First-principles data

* AgAlGeS4 (No. 82), neutral vacant germanium site, 35-atom supercell, referenced to the pure elements: MACE-MPA-0 (machine-learned potential) formation enthalpy 2.70 eV
* Ga2AlBAs4 (No. 111), neutral boron on the arsenic site, 64-atom supercell, referenced to the pure elements: SCAN+rVV10 (remark: doubtful: it includes the strain energy of another functional's geometry) formation enthalpy 2.76 eV
* Ca3Pd8Au (Cm), neutral Pd vacancy (site 1 of 4), 36-atom cell, from the pure elements: rev-vdW-DF2 (remark: doubtful: it includes the strain energy of another functional's geometry) formation enthalpy 1.30 eV
* Y2ScAs2 (No. 127), neutral arsenic interstitial, 30-atom supercell, referenced to the pure elements: DFT (LDA) (remark: doubtful: it includes the strain energy of another functional's geometry) formation enthalpy -1.90 eV
* PbSnSe2 (No. 2), neutral vacant selenium site (next to 4 Pb and 2 Sn), 32-atom supercell, referenced to the pure elements: DFT (LDA) (remark: doubtful) formation enthalpy 2.08 eV
* TiNbCo4Al2 (No. 115), neutral aluminum on the titanium site, 32-atom supercell, referenced to the pure elements: MACE-MPA-0 (machine-learned potential) formation enthalpy 0.12 eV
* ZrCo4P2 (No. 136), neutral vacant zirconium site, 28-atom supercell, referenced to the pure elements: DFT-PBEsol formation enthalpy 3.93 eV
* YNbAsO (No. 129), neutral vacant niobium site, 32-atom supercell, referenced to the pure elements: r2SCAN+rVV10 (remark: doubtful) formation enthalpy 1.43 eV
* TiNb2Al2 (No. 127), neutral vacant titanium site, 30-atom supercell, referenced to the pure elements: hybrid DFT (HSE06) (remark: doubtful: it includes the strain energy of another functional's geometry) formation enthalpy 4.30 eV
* Ca3Pd2Ag (No. 123), neutral vacant palladium site, 24-atom supercell, referenced to the pure elements: DFT-PBEsol formation enthalpy 1.20 eV
* Sr3SeTe2 (P-3m1), neutral Se interstitial, 24-atom cell, from the pure elements: hybrid DFT (HSE06) (remark: doubtful: it includes the strain energy of another functional's geometry) formation enthalpy 1.16 eV
* BiSb5Se6Te3 (No. 1), neutral vacant selenium site (site 4 of 6), 30-atom supercell, referenced to the pure elements: r2SCAN+D3(BJ) formation enthalpy 1.64 eV
* ScWF6 (No. 225), neutral hydrogen interstitial, 32-atom supercell, referenced to the pure elements: DFT (r2SCAN) formation enthalpy 2.08 eV
* CuInGa4Se8 (P-42m), neutral H interstitial, 28-atom cell, from the pure elements: optB88-vdW (remark: doubtful: it includes the strain energy of another functional's geometry) formation enthalpy 1.20 eV
* In5Ga2P4As3 (No. 8), neutral vacant phosphorus site (site 4 of 4), 42-atom supercell, referenced to the pure elements: PET-OMat-S (machine-learned potential) formation enthalpy 2.41 eV
* GeBiSbTe4 (No. 3), neutral antimony on the bismuth site (site 1 of 2), 28-atom supercell, referenced to the pure elements: hybrid DFT (HSE06) (remark: doubtful: it includes the strain energy of another functional's geometry) formation enthalpy 0.28 eV
* FeCoPt2 (No. 139), neutral boron interstitial, 32-atom supercell, referenced to the pure elements: DFT-PBEsol formation enthalpy 0.32 eV
* CdHg3Se3Te (No. 160), neutral vacant cadmium site, 32-atom supercell, referenced to the pure elements: DFT (LDA) (remark: doubtful: it includes the strain energy of another functional's geometry) formation enthalpy 2.50 eV
* Ga3AlN3As (Pm), neutral As interstitial, 32-atom cell, from the pure elements: DFT (r2SCAN) formation enthalpy 4.16 eV
* PtAu8Ag6 (No. 148), neutral platinum on the gold site (next to 5 Ag, 7 Au and 1 Pt), 30-atom supercell, referenced to the pure elements: r2SCAN+SOC (remark: doubtful: it includes the strain energy of another functional's geometry) formation enthalpy 0.21 eV
* CoAgCu3 (No. 160), neutral vacant cobalt site, 35-atom supercell, referenced to the pure elements: DFT (r2SCAN) formation enthalpy 1.45 eV
* Ca2AgAl7 (No. 99), neutral vacant aluminum site (site 4 of 5), 40-atom supercell, referenced to the pure elements: hybrid DFT (HSE06) (remark: doubtful: it includes the strain energy of another functional's geometry) formation enthalpy 1.52 eV
* CaAg6Al6 (No. 12), neutral calcium on the silver site (site 1 of 3), 26-atom supercell, referenced to the pure elements: PET-MAD-S 1.6 (machine-learned potential) formation enthalpy -0.76 eV
* Ca2Ru3CoGe4 (P-4m2), neutral Ge vacancy (next to 1 Ge and 4 Ru), 30-atom cell, from the pure elements: DFT-PBEsol formation enthalpy 3.30 eV
* Pd9AgZn2 (P4/mmm), neutral Ag-on-Zn antisite, 48-atom cell, from the pure elements: DFT (r2SCAN) formation enthalpy 1.17 eV
* Pt2Ni6Ge3Si5 (No. 6), neutral boron interstitial, 32-atom supercell, referenced to the pure elements: hybrid DFT (HSE06) (remark: doubtful: it includes the strain energy of another functional's geometry) formation enthalpy 1.99 eV
* La3Sb (No. 221), neutral antimony interstitial, Sb-rich limit, 32-atom supercell: hybrid DFT (HSE06) (remark: doubtful: it includes the strain energy of another functional's geometry) formation enthalpy 0.26 eV
* AgF (P63/mmc), neutral F vacancy, 36-atom cell, F-rich: PET-MAD-S 1.6 (machine-learned potential) formation enthalpy 2.94 eV
* HfTiN2 (No. 194), neutral hafnium on the titanium site, 32-atom supercell, referenced to the pure elements: DFT (r2SCAN) (remark: doubtful) formation enthalpy -0.05 eV
* Zr3MoRu2Si3 (No. 8), neutral silicon on the ruthenium site, 27-atom supercell, referenced to the pure elements: DFT-PBEsol formation enthalpy 1.30 eV
* Ba3NiN2O (No. 123), neutral vacant barium site (6-fold site), 28-atom supercell, referenced to the pure elements: r2SCAN+rVV10 formation enthalpy 4.33 eV
* HfWTi2O8 (No. 21), neutral vacant titanium site, 36-atom supercell, referenced to the pure elements: DFT-PBEsol (remark: doubtful) formation enthalpy 2.53 eV